DFT results

Within harmonic transition-state theory on RPBE//rev-vdW-DF2, the reaction Mo((CH3)3CN)2(N(CH3)2)2* → Mo((CH3)3CN)(N(CH3)2)2* + (CH3)3CN* on Mo/N-terminated β-Mo2N(001) (remark: the program warned about an electronic state) is found to have a log10 of the rate constant of the forward reaction in s⁻¹ at 200 °C of 1.6, a log10 of the rate constant of the forward reaction in s⁻¹ at 300 °C of 3.6, a log10 of the rate constant of the forward reaction in s⁻¹ at 400 °C of 5.1, a log10 of the reverse rate constant in s⁻¹ at 300 °C, per site at unit coverages of -0.7 and a log10 of the reactive sticking probability at 300 °C of -13.8. Within ωB97M-V//ωB97X-D3(BJ), gaseous Zr(NEtMe)3 (name: tris(ethylmethylamido)zirconium) (remark: more diffuse functions might bind the anion more) is found to have a Zr(4d) character of the attached electron's orbital at the anion's equilibrium geometry of 55 %, a Zr(5s) character of the attached electron's orbital at the anion's equilibrium geometry of 34 %, an excess-electron orbital weight outside the occupied free-atom shells (relaxed anion) of 6 % and a root-mean-square radius of the excess electron's orbital at the optimized anion geometry of 2.6 angstrom. Within LAK on r²SCAN geometries, a Zn atom (neighbours O at 1.88, 1.98, 1.98 and 2.05 Å; H at 1.75 Å; nearest metal In at 2.91 Å; 1.75 Å from the defect) at interstitial H (charge 0; as H on metal; nearest metals Zn at 1.7 Å, In at 2.1 Å, In at 3.0 Å, In at 3.1 Å and In at 3.2 Å) in amorphous InZnO_x (In/Zn = 5/1) (remark: a learned potential made the glass; the structure isn't a minimum in HSE06; this form is never the stable one in HSE06) is found to have a site-projected s spin magnetisation (PAW sphere) of -0.017 electrons, a p component of the local spin magnetization in the PAW sphere of -0.014 electrons and a d spin density integrated over the atom's PAW sphere of 0.109 electrons. Within HISS, a sulfur atom occupying an oxygen lattice site in monoclinic ZrO₂ (on the O site with 3 Zr neighbours at a mean 2.09 Å, net spin 0 μB at charge +2 and 1 μB at charge +1) (remark: it has rearranged away from the named sites; a lower electronic state was found; one charge is never the lowest (negative U); such barriers missed their lab check, and real ones can be far lower) is found to have a classical electron capture barrier at charge +2 from the configuration coordinate diagram of 0.20 eV and a Marcus barrier for electron capture in charge state +2 of 0.01 eV. monolayer 1T-HfS₂ (free-standing) containing O₂_S was studied in dielectric-dependent range-separated hybrid r²SCAN (remark: the defect holds the carrier little better than the perfect sheet does; the same atoms are lower as another defect; one charge is never the lowest in HSE06 (negative U); such values missed their lab check), where its donor level (1+/0) above Ev equals 0.18 eV, its donor ionization energy (1+/0) equals 2.88 eV and its defect level ε(+1/0) with respect to the vacuum level equals -7.32 eV. Within RPBE//rev-vdW-DF2, the reaction AlH2(EtCp)* → AlH2* + (EtCp)* on Al-terminated RuAl(100) (remark: this method puts whole depositions too far uphill) is found to have a ΔE_rxn (species adsorbed separately) of 0.17 eV. Within r2SCAN, an O vacancy (charge +1; the missing O was bonded to 3 Ga; nearest metals Ga at 1.7 Å, Ga at 2.0 Å, Ga at 2.3 Å, Ga at 3.1 Å and Ga at 3.2 Å) in Ga₂O₃ in the amorphous phase (remark: not checked against measurements; a learned potential made the glass; this form is never the stable one in HSE06) is found to have an In, Ga and H hyperfine-induced ESR width (SD of the full spectrum about its centre) of 126.0 mT, a standard deviation σ of the entire In, Ga and H hyperfine pattern in ESR after removing the nucleus with the largest contribution of 5.5 mT and a spin-density participation ratio normalised to a cell of about 180 atoms of 0.024. An O atom (bonded to 2 In and 1 Zn; 3.39 Å from the defect) at an O vacancy (charge 0; the missing O was bonded to 1 In and 3 Zn; nearest metals In at 1.4 Å, Zn at 1.7 Å, Zn at 2.1 Å, Zn at 2.4 Å and Ga at 3.7 Å) in amorphous phase of InGaZnO₄ (270 K/ps quench) was studied in r2SCAN (remark: such values missed their lab check; a learned potential made the glass), where its ¹⁷O C_Q equals 4.34 MHz and its electric field gradient asymmetry parameter equals 0.65. The adsorbed product of the step O-H* + O-Mg(C5H5)* → (O)2Mg* + CpH (earlier: MgCp2 binds at O-H and loses Cp as CpH) on hydroxyl-terminated MgO(111) with 13.1 bridging OH groups per square nanometer (coverage 1.09 per nm²) was studied in r²SCAN on r²SCAN+rVV10 geometries (remark: the product may have lower forms), where its vacuum level (VL) shift due to the adsorbate, referenced to the adsorbate-free surface equals 0.03 eV. An O atom (bonded to 1 In, 1 Ga and 1 Zn at 1.80 to 2.17 Å) in amorphous 3:1:1 indium-gallium-zinc oxide (defect-free, quenched sample 4) was studied in LAK on r²SCAN geometries (remark: such values missed their lab check; a learned potential made the glass), where its ¹⁷O C_Q equals 4.50 MHz. Co segregated to the coincidence interface between Ru(0001) and Si-terminated 3C-SiC(111) (one solute atom per 0.76 nm², matched at 4:3 surface cells, rotated by 30°, SiC strained by 1.4% and 1.4%) was studied in r2SCAN (remark: not checked against measurements; an idealized interface, with no sites tried inside the SiC; includes a transfer of charge that parted faces wouldn't have), where its ΔE_seg^s, bulk Ru substitutional site → SiC fracture surface (negative if segregation is favored) equals -0.07 eV. Within ωB97M-V without VV10//ωB97X-D3(BJ), gaseous nBuOH (name: 1-butanol) is found to have a permanent dipole moment of 1.50 D and a mean electronic polarisability at zero frequency of 8.69 Å³. Al-for-Ru substitution at the CSL interface of RuAl(110) and TiN(111) (N-terminated) (substituting on the most open Ru site, one antisite atom per 1.64 nm², matched at 13:21 surface cells, rotated by 11.3°, TiN strained by 1.7% and -1.2%) was studied in r2SCAN (remark: not checked against measurements; an idealized interface, with no sites tried inside the TiN), where its bulk-to-segregation-site energy difference for the solute, substitutional in bulk RuAl as reference (negative = exothermic segregation) equals -0.23 eV. an isolated pair of neutral Ne and Mg atoms (lowest electronic state found) was studied in scalar-relativistic r²SCAN, where its E(HOMO) at a distance of 0.35 Å equals -5.96 eV, its E(HOMO) at a distance of 0.4 Å equals -5.84 eV, its E(HOMO) at a distance of 0.45 Å equals -5.68 eV, its E(HOMO) at a distance of 0.5 Å equals -5.27 eV, its E(HOMO) at a distance of 0.6 Å equals -4.65 eV and its E(HOMO) at a distance of 0.7 Å equals -4.00 eV. A barium atom occupying a copper lattice site in Cu₂O (Pn3̄m, no. 224) was studied in r2SCAN, where its Ba–O nearest-neighbour bond length for charge +1 equals 2.48 angstrom and its Δr(Ba) from the lattice site, q = +1 equals 0.66 angstrom. SiH₂Br₂ adsorbed on the Si-terminated C54 TiSi₂(111) surface was studied in RPBE//rev-vdW-DF2 (remark: the same calculation in rev-vdW-DF2 missed its lab check; some starts fell apart, so it may be short-lived), where its adsorption energy E_ads (negative = bound) equals 0.31 eV and its formation energy E_f with respect to gaseous HBr, SiH₄ and H₂ equals -1.07 eV. An H atom (neighbours Zn at 1.71 Å (which has 3 O), Zn at 1.77 Å (4 O); nearest O at 2.44 and 2.63 Å) with the most spin in its sphere at an O vacancy holding two H (charge +1; as two H on metals; the missing O was bonded to 2 In and 1 Zn; nearest metals Zn at 1.8 Å, In at 2.1 Å, In at 2.2 Å, In at 3.2 Å and In at 3.4 Å) in amorphous In-Zn oxide (In:Zn = 1:1) was studied in LAK on r²SCAN geometries (remark: a learned potential made the glass; the structure isn't a minimum in HSE06; this form is never the stable one in HSE06), where its site-projected s spin magnetisation (PAW sphere) equals 0.132 electrons. MoOF4 adsorbed on a-HfO₂ with an OH site density of 6.7 sites/nm² (1.19 nm² cell, gas at 10 Pa) was studied in transition-state theory on ωB97M-V//r²SCAN+rVV10 (remark: not checked against measurements; includes a rearrangement of the surface; one patch of a glass that a learned potential made; the adsorbed molecule has a nearly broken bond), where its log10 of the equilibrium fractional coverage by the intact molecule at 250 °C, ignoring reactions equals 0.0. Within r2SCAN, a carbon atom occupying a silicon lattice site paired with a nitrogen atom occupying an oxygen lattice site in α-quartz SiO₂ (charge -1, C1 symmetry, local vibrational mode: the 3rd highest of 4, in a phonon gap) (remark: its lab check passed, but had no case like this; the structure may be metastable in r2SCAN) is found to have a harm. freq. of 978 cm⁻¹, a localised-mode wavenumber in the harmonic approximation for ¹⁵N rather than ¹⁴N on the defect's N site of 976 cm⁻¹ and a harmonic wavenumber ν̃ with the defect's carbon-12 atom replaced by carbon-13 of 974 cm⁻¹. Within RPBE//rev-vdW-DF2, CCHCHCHC adsorbed on the Cu(111) surface (remark: the same calculation in rev-vdW-DF2 missed its lab check) is found to have a formation energy referenced to gas-phase CH₄ and H₂ of 9.01 eV. Within B2GP-PLYP-D3(BJ)//ωB97X-D3(BJ), the gas-phase dissociative electron attachment e⁻ + SnMe2(iPr) → SnMe(iPr) + CH3⁻ (remark: not checked against measurements) is found to have a 0 K thermochemical threshold energy of 1.69 eV. An H atom (neighbours In at 1.81 Å (which has 4 O), In at 2.12 Å (4 O); nearest O at 2.76 and 2.78 Å) at an O vacancy holding one H (charge +1; as H on metal; the missing O was bonded to 3 In; nearest metals In at 1.8 Å, In at 2.1 Å, In at 3.5 Å, In at 3.6 Å and In at 3.6 Å) in amorphous InZnO_x (In/Zn = 2/1) was studied in LAK on r²SCAN geometries (remark: such values missed their lab check, which had only other elements; a learned potential made the glass; includes a lasting rearrangement of the glass), where its ²H quadrupolar coupling constant (C_Q) equals 0.068 MHz and its electric field gradient asymmetry parameter equals 0.03. Within harmonic transition-state theory on optB88-vdW//rev-vdW-DF2, CH₂C(CH)CH₂(ads) → CH₂C(C)CH₂(ads) + H(ads) on the Ru(101̄5) surface (remark: the same calculation in rev-vdW-DF2 missed its lab check on barriers) is found to have a log10 of the reverse rate constant in s⁻¹ at 300 °C, per site at unit coverages of 5.6. Within r2SCAN, an oxygen divacancy in theta-Al₂O₃ (in its lowest form at each charge) (remark: the supercell may bias an open shell's anisotropy; not checked against measurements) is found to have a dE_f/dε_∥ ((001) biaxial strain, tension positive, charge state -1, EF = E_VBM) of 26 meV/% and a dE^f/dε under [100] uniaxial tension, charge state -1, EF = EV of -13 meV/%. Cobalt impurity atoms dissolved in TaN (P6̄m2, no. 187) (rich limits set by the pure elements or spontaneous vacancies, ignoring other compounds) was studied in r2SCAN (remark: this method missed its lab check; this route is in doubt), where its equilibrium activation energy for diffusion by the N vacancy mechanism, relative to its most stable site (Ta-rich limit) equals 7.16 eV and its N-rich equilibrium activation enthalpy of diffusion via V_N, with its most stable site as the zero of energy equals 15.12 eV. Within optB88-vdW//rev-vdW-DF2, C₂H₄-covered Ir(111) (1.03 nm² cell) is found to have a ΔE_ads per adsorbate (mean, 6.8 nm^-2, negative = exothermic) of -0.96 eV. Within TASK, V_N near the Si₃N₄/GaN interface on the polar faces of GaN (3.7 Å into the amorphous Si3N4 from interface 1, the Ga face, (0001), of GaN against Si3N4, at a site bonded to 3 Si) (remark: one site in one model; the defect moves or rebonds away from this site; includes a wider rearrangement of the stack; not converged with the cell's size; the same calculation in HSE06 missed its lab check) is found to have an effective Hubbard correlation energy U of the defect at charge 0 of -0.36 eV. the aqueous conversion of [Zn(C2H3O2)(H2O)5]⁺ (octahedral, singlet, ligand bound by 1 carboxyl O) to [Zn(C2H3O2)(H2O)3]⁺ (trigonal bipyramidal, singlet, ligand bound by 2 carboxyl O) (balanced by liquid water; ligand, in any protonation state: acetate) was studied in LC-ωPBE-D3(BJ)/SMD//B3LYP-D4 with no outer waters (remark: not checked against measurements), where its standard-state Gibbs free energy change (25 °C) equals -0.1 kJ/mol. A lanthanum atom occupying an indium lattice site in InAl₇N₈ (Cm, no. 8) (an ordered alloy) was studied in HSE06 (remark: less sure for a partly filled d or f shell; the host's gap may be too narrow), where its donor level (1+/0) above Ev equals 0.74 eV and its donor ionization energy (1+/0) equals 3.81 eV. An interstitial titanium atom in In₃AlAs₄ (P4̄3m, no. 215) (an ordered alloy) was studied in HSE06 (remark: a lower state may be missing; this method missed its lab check on levels), where its free-to-bound emission linewidth at 300 K (electron capture in charge state +3) equals 0.21 eV. subsurface fluorine occupying an interstitial position in Si-terminated Mo₃Si(110) (1.5 F atoms/nm², most stable site 2.15 to 4.3 Å deep) was studied in rev-vdW-DF2 (remark: this method missed its lab check on pure metals), where its absorption energy E_abs of F referenced to HF(g) − 1/2 H₂(g) (negative when exothermic) equals 4.13 eV and its energy with respect to surface-adsorbed F equals 5.29 eV. Within harmonic transition-state theory on RPBE//rev-vdW-DF2, the step MoI* + H* ⟶ HI* + Mo* on the Mo(321) slab (remark: no saddle, and the path may rise further) is found to have a base-10 logarithm of the per-site forward rate constant in s⁻¹ at 200 °C and unit coverages of -13.9, a base-10 logarithm of the per-site forward rate constant in s⁻¹ at 300 °C and unit coverages of -9.0 and a base-10 logarithm of the per-site forward rate constant in s⁻¹ at 400 °C and unit coverages of -5.6.